Simulation summary

According to r2SCAN+rVV10, MoCl5 adsorbed on a full inhibitor layer of hexanethiol (bound by HexSH → C6H13S* + ½ H2; 5.6 per nm²) on bare TiN(100) (1.78 nm² cell) (remark: the adsorbed precursor is ionized, so this holds only at about one per cell) has a closest Mo···H contact, Mo of the molecule to H of an inhibitor of 2.98 angstrom, a precursor Mo height above the top non-hydrogen atom of the undisturbed layer of 3.2 angstrom and a total Bader charge of the adsorbed molecule of -0.42 e.